* low-density amorphous InGaZnO4 (4.75 g/cm³), In atom (neighbours O at 1.97, 2.03, 2.08 and 2.22 Å; nearest metal Zn at 2.90 Å; 2.39 Å from the defect) at an O vacancy holding two H (charge +1; as two H on metals; the missing O was bonded to 2 In and 1 Ga; nearest metals Ga at 1.7 Å, In at 2.0 Å, In at 2.4 Å, Ga at 3.3 Å and Zn at 3.9 Å): LAK on r2SCAN geometries (remark: a learned potential made the glass; the structure isn't a minimum in HSE06; this form is never the stable one in HSE06) net s spin on the atom (in its PAW sphere) -0.002 electrons, net p spin on the atom (in its PAW sphere) -0.003 electrons, net d spin on the atom (in its PAW sphere) -0.001 electrons
* amorphous SiO2 after drying, with 1.4 free OH/nm² and exposed, strained Si centers, C atom (in C7H6O; bonded to H, O and C, and to O of the surface) of reacted benzaldehyde (inserted into a surface Si-O bond), θ = 0.69 nm⁻²: r2SCAN+rVV10 (remark: one small patch, and a learned potential made the glass; the surface is metastable, as it has a lower form; other products may be lower) bond length C-H 1.10 Å, bond length C-O 1.40 Å, bond length C-C 1.50 Å, bond length C-O (to the surface) 1.44 Å, height above the adsorbate-free surface's top heavy atom 0.1 Å
* GaAs (gallium(III) arsenide), P incorporated on the Ga sublattice, μ_tot(q = +1) = 1 μB, μ_tot(q = 0) = 0 μB, q = 0 in a metastable atomic configuration: HSE (remark: the same atoms are lower as another defect; such values missed their lab check) relaxation energy (charge +1, from the geometry of charge 0) 0.14 eV, Huang Rhys factor (charge +1, from the geometry of charge 0) 8.2, effective phonon energy (charge +1, along the +1/0 configuration coordinate) 16 meV, relaxation energy (charge 0, from the geometry of charge +1) 0.14 eV, Huang Rhys factor (charge 0, from the geometry of charge +1) 7.9, effective phonon energy (charge 0, along the +1/0 configuration coordinate) 16 meV
* IrBr(CO)⁻ + CO⁺ ion-pair channel of gas-phase IrBr(CO)2 under electron impact: CCSD(T)//ωB97X-D3(BJ) (remark: not checked against measurements) thermochemical threshold energy at 0 K 13.14 eV
* gaseous AlMe3(PH3)⁺, doublet, cation of: trimethyl(phosphine)aluminium: ωB97X-D3(BJ) largest C-Al-P angle 107 degrees
* reaction Co(Cp)* → Co(cyclo[CCHCHCHCH])* + H* on Co(0001): RPBE//rev-vdW-DF2 activation barrier from the adsorbed reactant 1.60 eV
* 4H-SiC (P63mc), Cu on Si's site, on the hexagonal site of Si, net spin 2 μB at charge +1 and 3 μB at charge 0: DD-r2SCAN + one-dimensional multiphonon theory with HSE06 coupling (remark: the spin is unsure; such values missed their lab check badly, and real capture can be far faster) direct multiphonon capture cross-section at 300 K (hole capture at charge 0) 1.8e-14 cm²
* CH3CH + O → CH2CH + OH reaction with all species adsorbed on Ir(211): rev-vdW-DF2 (remark: not checked against measurements) reaction energy (each species adsorbed separately) -0.27 eV
* amorphous In-Ga-Zn oxide (In:Ga:Zn = 5:1:6), In atom (bonded to 5 O; 3.82 Å from the defect) at an O vacancy holding one H (charge -1; as H on metal; the missing O was bonded to 2 In and 2 Zn; nearest metals Zn at 1.8 Å, In at 2.0 Å, Zn at 2.3 Å, In at 2.7 Å and In at 3.7 Å): r²SCAN (remark: such values missed their lab check, which had only other elements; a learned potential made the glass; it may ionize in a larger cell; metals trap two of the electrons, and in HSE06 such forms are almost never as stable as charge +1) quadrupole coupling C_Q of ¹¹⁵In 208 MHz, field-gradient asymmetry η 0.46
* TaN(10-11) surface reaction CH3NH* → CH3N* + H* (ε phase, N-terminated slab): RPBE//rev-vdW-DF2 activation barrier from the adsorbed reactant 0.94 eV
* (0001)-oriented GaN with an otherwise H-terminated surface and one Mg in place of the nearest top atom of the same kind that is not bound to the reacting site, reaction NH2* + H* → NH3(g) (recombinative desorption) at two neighbouring top atoms (Ga-NH2 and Ga-H), H coverage of 3/4 monolayer, surface supercell of 1.05 nm²: HSE06-D3(BJ)//r2SCAN+rVV10 (remark: r2SCAN+rVV10 missed its lab check on barriers; its electronic state is in doubt; the surface rearranged as it relaxed) activation barrier -0.12 eV, reverse barrier (from the adsorbed products) 1.58 eV
* HNMe2 adsorbed on a free monolayer of MoS2, not dissociated, surface concentration 0.72E14 cm-2: RPA@PBEsol//r2SCAN+rVV10 (remark: not checked against measurements) adsorption energy (negative if bound) -0.27 eV
* β-Si3N4(0001) surface with 6.0 NH2 and 6.0 NH groups per nm², surface N atom (bonded to 2 H and Si, and to Hf of the adsorbate; 0.2 Å above the adsorbate-free surface's top heavy atom) beside the adsorbed product of the step N-H* + Hf(NEtMe)4 → N-Hf(NEtMe)3* + HNEtMe, θ = 0.67 nm⁻²: HSE06 ΔSCF on r2SCAN+rVV10 geometries (remark: its lab check passed, but had no case like this; the product may have lower forms) core-level N 1s binding energy (from the vacuum level of the adsorbate-free surface, calibrated to one measured line) 402.62 eV, core-level N 1s binding-energy shift (relative to the substrate's own line) 2.18 eV
* gaseous tris(diethylamido)aluminium (Al(NEt2)3), N atom (bonded to 2 C and Al; one of 3 alike), isolated molecule: r2SCAN ΔSCF on r2SCAN+rVV10 geometries (remark: its lab check passed, but lacked some of these elements) core-level N 1s binding energy (from the vacuum level, calibrated to one measured line) 403.00 eV, core-level N 1s binding-energy shift (relative to N bonded to 3 H in gaseous NH3) -2.52 eV, initial-state part of the N 1s shift (relative to N bonded to 3 H in gaseous NH3) -0.43 eV, final-state (screening) part of the N 1s shift (relative to N bonded to 3 H in gaseous NH3) -2.09 eV
* B-for-Al and O-for-N co-substitution pair at the (10-10) 180° domain wall of wurtzite-structure AlN, zigzag 180° wall of IDB* type, supercell charge +1, defect coordinates (0.333, 0.667, 0), (-0.333, 0.333, 0) in the cell of the non-polar parent, A = 93 Å² per defect: r2SCAN+rVV10 (remark: not checked against measurements; uncorrected for its images' field, which can attract the wall) binding energy to the wall (positive if they attract) 0.351 eV, size of its energy difference between the two domains 0.000 eV
* aminated monoclinic HfO2(001), with 3.8 bridging NH2 and 3.8 bridging OH per nm², reaction O-H* + SiMe3(NMe2) → O-SiMe3* + HNMe2 (SiMe3(NMe2) = (dimethylamino)trimethylsilane), 1.06 nm² cell: optB88-vdW//r2SCAN+rVV10 (remark: r2SCAN+rVV10 missed its lab check on barriers; a lower path may exist; the slab has a lower form) activation barrier (from the adsorbed state) 2.06 eV, transition-state energy (relative to the separated reactants) 1.25 eV
* non-crystalline In–Ga–Zn oxide with [In]:[Ga]:[Zn] = 10:1:1, In atom (bonded to 6 O at 2.10 to 2.52 Å), melt-quench model no. 4, without defects: LAK on r2SCAN geometries (remark: such values missed their lab check, which had only other elements; a learned potential made the glass) quadrupole coupling C_Q of ¹¹⁵In 233 MHz
* gas-phase reaction B(tBu)3 → BH(tBu)2 + Me2C=CH2: ωB97M(2)//PBE0-D3(BJ) (remark: not checked against measurements) reaction enthalpy at 298 K 35.7 kJ/mol
* oxygen interstitial close to the SiO2/Si3N4 interface, 0.5 Å into the amorphous Si3N4 from interface 1, bonded to 2 Si at charge +1, bonded to 2 Si at charge -2, Fermi level at the VBM of amorphous Si3N4, against O2 molecules: HISS (remark: one site in one model; not checked against measurements) formation energy (charge +1) -1.80 eV, formation energy (charge 0) -1.13 eV
* CH2C(CH)CH2 + O → CH2C(C)CH2 + OH reaction with all species adsorbed on Ru(10-15): rev-vdW-DF2 C-H distance in the transition state (breaking bond) 1.43 Å, H-O distance in the transition state (forming bond) 1.37 Å, magnitude of the transition state's imaginary frequency (rigid slab) 1421 cm-1, net Bader charge on the adsorbate in the transition state -1.41 e, zero-point correction to the forward barrier -0.09 eV
* S substituting for Co at the coincidence interface of Si-terminated CoSi2(111) with Ru(0001), 1 solute per 0.86 nm², 7:13 surface unit cell match, twist angle 5.2°, Ru strain 2% and 2%: r²SCAN (remark: not checked against measurements; an idealized interface, with no sites tried inside the Ru) segregation energy from a substitutional site in bulk CoSi2 (negative if bound) (most stable site) -0.40 eV
* short-circuited SrRuO3/PbTiO3/SrRuO3 (001) capacitor with a tetragonal P4mm film and SrO-terminated electrodes, 17 cation planes thick, ending in TiO2, cubic perovskite SrRuO3 strained to fit the film, abrupt single-domain model, with Sn in place of all the outermost cations at its top interface, polarized toward the top interface: PBEsol on r2SCAN+rVV10 geometries (remark: not checked against measurements; sensitive to spin; a band edge is near the Fermi level in r2SCAN+rVV10, so carriers may spill into the film) out-of-plane electric field in the film (negative if it opposes the polarization) -3.6 MV/cm
* ZnO (P63mc) with La on 2.78% of the Zn sites (1.2×10²¹ cm⁻³), periodic array of neutral dopants, at the undoped r2SCAN lattice, no spin-orbit coupling: TASK on r2SCAN geometries (remark: not checked against measurements) dopant scattering potential for electrons (rms matrix element times cell volume, between states 0.60 Å⁻¹ apart and 1.05 eV from the band edge) 57 eV Å³
* amorphous Al2O3 film on bixbyite-phase In2O3(001), O atom (bonded to 4 In at 2.11 to 2.26 Å; 2.4 Å into the bixbyite In2O3 from the interface) in a stack: HSE06 ΔSCF (remark: atoms' shifts narrowly missed their lab check; one small model of the interface) core-level O 1s binding-energy shift (relative to the mean line inside the bixbyite In2O3) 0.02 eV
* zinc-blende ZnS (F-43m, cubic), P interstitial migration, path: the lowest for long-range travel, charge -1: GGA-PBEsol (remark: a rival form or path lies close; not checked against measurements) migration volume (positive if pressure raises the barrier) -0.4 Å³, slope of the migration barrier with tensile biaxial strain in the (001) plane (minimum over orientations) -55 meV/%, slope of the migration barrier with tensile biaxial strain in the (001) plane (maximum over orientations) 74 meV/%, slope of the migration barrier with tensile strain under uniaxial stress along [110] (minimum over orientations) -32 meV/%, slope of the migration barrier with tensile strain under uniaxial stress along [110] (maximum over orientations) 76 meV/%
* InAl7N8 (Cm), Gd on In's site, an ordered alloy: DD-RSH-CAM (remark: a charge may not be stable; 4f levels left out) transition level above valence band (+2/+1) 0.07 eV, transition level below conduction band (+2/+1) 5.15 eV
* w-GaN:Gd with Gd at 50% of cation sites, zero stress, single Ga24Gd24N48 SQS, homogeneous polarization switching via the nonpolar h-BN-like phase: DFT-LDA (remark: not checked against measurements) switching barrier 158.4 meV per formula unit, energy of the reversed state relative to the start, with the dopants left in place 10.1 meV per formula unit
* gas-phase ligand-exchange reaction CuCl + BH3 → CuH + BH2Cl: collision-limit rate theory on ωB97M-V//ωB97X-D3(BJ) (remark: not checked against measurements; no saddle was found, and the real rate may be far lower) log10 of an upper bound on the reaction probability per collision (100 °C, high-pressure limit) -2.9, log10 of an upper bound on the reaction probability per collision (200 °C, high-pressure limit) -2.3, log10 of an upper bound on the reaction probability per collision (300 °C, high-pressure limit) -1.9, log10 of an upper bound on the reaction probability per collision (400 °C, high-pressure limit) -1.6
* an isolated pair of neutral F and Tl atoms, lowest electronic state found, head-on collision, by centre-of-mass energy: scalar-relativistic PBE0 (remark: not checked against measurements; lacks spin-orbit coupling, which matters here) distance of closest approach (at 1 eV) 1.544 Å, distance of closest approach (at 3 eV) 1.495 Å, distance of closest approach (at 10 eV) 1.378 Å, distance of closest approach (at 30 eV) 1.209 Å, distance of closest approach (at 100 eV) 0.967 Å
* SiH4 adsorbed on bare rutile-phase SnO2(110), not dissociated, surface concentration 0.78E14 cm-2: RPA@PBEsol//r2SCAN+rVV10 (remark: not checked against measurements; depends on the slab's thickness; at best metastable, as a reacted form is lower in r2SCAN+rVV10) adsorption energy (negative if bound) -0.46 eV
* BPSG (Si28B6P4O75 model, Si:B:P = 14:3:2), one He atom, lowest-energy solute site in one amorphous cell, centred 2.98 Å from the nearest atom of the solute-free host, minimum solute–host separation r(He–O) = 2.98 Å: r2SCAN+rVV10 (remark: not checked against measurements; the glass is a bond-switching model) solution energy (from the free gas, negative if bound) -0.04 eV, zero-point correction to the solution energy 0.01 eV
* gas-phase reaction [BMe2(OiPr)]2 → 2 BMe2(OiPr): PBE0-D3(BJ) (remark: not checked against measurements; the dimer is a loose pair) dissociation enthalpy at 298 K 17.7 kJ/mol, reaction entropy at 298 K and 1 bar 180 J/(mol K)